Crystal & Space group & Functional & Remark & Enthalpy of formation [eV/atom] \\
\hline
ordered Al$_{0.625}$In$_{0.375}$Se & Cm & r2SCAN+D3(BJ) & - & -0.77 \\
GaZn$_2$Au & P4/mmm & LDA & doubtful: it includes the strain energy of another functional's geometry & -0.11 \\
Lu8O8H7F & R3m & PBEsol & - & -2.48 \\
NiThSi & I4$_1$md & MS-PBEl & doubtful: it includes the strain energy of another functional's geometry & -0.74 \\
Ga$_2$ZnPo$_3$Te & Cm & PET-MAD-S 1.6 (machine-learned potential) & - & -0.31 \\
Bi$_3$Sc$_5$SbTe & Cm & r2SCAN & - & -1.02 \\
Hg$_4$CdSSe$_4$ & Imm2 & PET-OMat-S (machine-learned potential) & - & -0.26 \\
Zn$_8$AuAg$_3$Ti$_4$ & I4/mmm & SOGGA & doubtful: it includes the strain energy of another functional's geometry & -0.10 \\
IrTiSi & Pnma & r2SCAN & - & -1.07 \\
Al$_{10}$RhCuNi$_8$ & I4/mmm & MACE-MPA-0 (machine-learned potential) & - & -0.66 \\
InCu$_8$ & I4/mmm & r2SCAN & - & 0.02 \\
AgBaP & P6$_3$/mmc & HSE06 & - & -0.85 \\
Al$_3$AgSc$_3$Ge$_2$ & P$\bar{6}$2m & PBEsol & - & -0.62 \\
Ru$_6$Mn$_2$NbTa$_3$ & I4mm & PBEsol & - & -0.22 \\
ordered Mo$_{0.5}$W$_{0.5}$Rh$_2$ & P$\bar{1}$ & BLYP & doubtful: it includes the strain energy of another functional's geometry & -0.19 \\
Al$_8$CuRu$_3$ & Immm & AM05 & doubtful: it includes the strain energy of another functional's geometry & -0.50 \\